[r2SCAN-D4/SMD//B3LYP-D4] rupture of the Si–O bond of Si(NH₂)(OH)₂-OSiH₃ (a model cluster for silicon oxynitride) by a water molecule with the aid of H₃PO₄ in aqueous solution, plus 3 explicit H2O, etchant conc. 1 M, proceeding associatively (remark: this method missed its lab check): free energy of the pre-reaction complex with respect to the isolated reactants at 25 °C = -8.8 kJ mol⁻¹, Gibbs free energy change at 25 °C from the separated reactants to transition state 1 (Si-O bond-forming step) = 5.8 kJ mol⁻¹, Gibbs energy change from the separated reactants to the first intermediate (adduct) at 25 °C = -3.0 kJ mol⁻¹, ΔG(IM2) relative to isolated reactants (adduct, T = 25 °C) = -11.3 kJ mol⁻¹, Gibbs energy ΔG at 25 °C of the third intermediate (an adduct) referenced to infinitely separated reactants = 8.5 kJ mol⁻¹, relative Gibbs energy of TS4 (Si-O bond breaking, 25 °C, separated reactants set to zero) = 30.8 kJ mol⁻¹
[PBE0-D3(BJ)/SMD//B3LYP-D4] aqueous-phase reaction in which HO₂⁻ oxidizes the Ge-Ge bond of the germanium model cluster GeH₂(OH)-GeH₃, single-step oxidation in 1 M etchant, 3 extra water molecules treated explicitly (remark: this method missed its lab check): free energy of the pre-reaction complex with respect to the isolated reactants at 25 °C = 11.4 kJ mol⁻¹, Gibbs energy of the transition state relative to the separated reactants (2 Ge-O bonds form, Ge-Ge breaks, O-O breaks and H transfer, 25 °C) = 71.8 kJ/mol, G_rel of the product complex (25 °C, reference: infinitely separated reactants) = -339.3 kJ mol⁻¹
[PBE0-D3(BJ)/SMD//B3LYP-D4] H₃PO₄-induced splitting of the Si–N bond in a water-solvated silicon nitride cluster (SiF₃-NH₂), plus 3 explicit H2O, etchant conc. 1 M, proceeding associatively (remark: this method missed its lab check): free energy of the pre-reaction complex with respect to the isolated reactants at 25 °C = 24.4 kJ mol⁻¹, Gibbs energy change from the separated reactants to the first intermediate (adduct) at 25 °C = 13.8 kJ mol⁻¹, ΔG(IM2) relative to isolated reactants (adduct, T = 25 °C) = -40.1 kJ mol⁻¹, G_rel of the 3rd TS (Si-O bond-forming step, T = 25 °C, zero at separated reactants) = -9.5 kJ mol⁻¹, Gibbs energy ΔG at 25 °C of the third intermediate (an adduct) referenced to infinitely separated reactants = -52.9 kJ mol⁻¹, Gibbs energy of the fourth transition state relative to the separated reactants (Si-N breaks and 4 H transfers, 25 °C) = 14.3 kJ/mol
[r2SCAN-D4/SMD//B3LYP-D4] aqueous-phase reaction in which H₂O₂ oxidizes the Si-H bond of a Si(SiH₃)(SnH₃)(OH)-H cluster used to model SiGeSn, single-step oxidation in 1 M etchant, 3 extra water molecules treated explicitly (remark: this method missed its lab check): free energy of the pre-reaction complex with respect to the isolated reactants at 25 °C = 16.9 kJ mol⁻¹, free energy of activation relative to isolated reactants at 25 °C for silicon–oxygen and hydrogen–oxygen bond formation with silicon–hydrogen and oxygen–oxygen bond cleavage and transfer of 3 H = 81.9 kJ mol⁻¹, G_rel of the product complex (25 °C, reference: infinitely separated reactants) = -421.7 kJ mol⁻¹
[r2SCAN-D4/SMD//B3LYP-D4] SiF₃–CH₃ + F⁻(aq) (Si–C cleavage, low-k OSG cluster model), no further explicit waters, etchant at 1 mol/L, associative path (remark: this method missed its lab check; with so few waters the separated reactants lie too high, so the etchant seems too reactive): free energy of the pre-reaction complex with respect to the isolated reactants at 25 °C = 13.5 kJ mol⁻¹, G_rel of the intermediate (adduct, 25 °C, separated reactants as reference) = -88.5 kJ mol⁻¹
[ωB97M-V/C-PCM//B3LYP-D4] aqueous reaction of the HF₂⁻ ion with Hf(OH)₃-NHHf(OH)₃ (a model cluster for the oxidised surface of hafnium nitride) that breaks the Hf–N bond, 3 additional explicit water molecules, 1 M etchant, pathway in which the metal first binds the incoming group (remark: this method missed its lab check; includes the metal's uptake of water; the metal may hold too few waters; forms with a further bridge, which can be much lower, were left out): free energy of the pre-reaction complex with respect to the isolated reactants at 25 °C = -176.1 kJ mol⁻¹, Gibbs free energy change at 25 °C from the separated reactants to transition state 1 (Hf-F bond-forming step) = -169.2 kJ mol⁻¹, intermediate free energy referenced to the free reactants (bond not yet broken, entering group other than water bonded to the metal, 25 °C) = -246.1 kJ mol⁻¹, ΔG of TS2 vs. separated reactants (Hf–N cleavage, 25 °C) = -197.2 kJ mol⁻¹, G_rel of the product complex (25 °C, reference: infinitely separated reactants) = -302.0 kJ mol⁻¹
[r2SCAN-D4/SMD//B3LYP-D4] H₂SO₄-assisted water attack on B(OH)₂–OSi(OH)₃ with B–O bond rupture in the aqueous phase (molecular model of borosilicate glass), 3 more waters included explicitly, 1 mol dm⁻³ etchant with its components already associated, proceeds associatively (remark: this method missed its lab check): free energy of the pre-reaction complex with respect to the isolated reactants at 25 °C = 15.2 kJ mol⁻¹, Gibbs free energy change at 25 °C from the separated reactants to transition state 1 (B-O bond-forming step) = 43.3 kJ mol⁻¹, Gibbs energy change from the separated reactants to the first intermediate (adduct) at 25 °C = 23.0 kJ mol⁻¹, ΔG(IM2) relative to isolated reactants (adduct, T = 25 °C) = 43.6 kJ mol⁻¹, Gibbs free energy change from the isolated reactants to transition state 3 (boron–oxygen bond scission) at 25 °C = 48.2 kJ mol⁻¹, G_rel of the product complex (25 °C, reference: infinitely separated reactants) = 10.2 kJ mol⁻¹
[ωB97M-V/SMD//B3LYP-D4] aqueous cleavage of the Si-O bond of Si(OH)3-OH by F⁻ with NH4⁺, 3 more waters included explicitly, 1 mol dm⁻³ etchant with its components already associated, proceeds associatively (remark: this method missed its lab check): free energy of the pre-reaction complex with respect to the isolated reactants at 25 °C = 11.8 kJ mol⁻¹, Gibbs free energy change at 25 °C from the separated reactants to transition state 1 (Si-F bond-forming step) = 42.9 kJ mol⁻¹, G_rel of the intermediate (adduct, 25 °C, separated reactants as reference) = 24.9 kJ mol⁻¹, ΔG‡ of the second TS (Si–O scission with H transfer, 25 °C) measured from the separated reactants = 50.7 kJ mol⁻¹, G_rel of the product complex (25 °C, reference: infinitely separated reactants) = 26.7 kJ mol⁻¹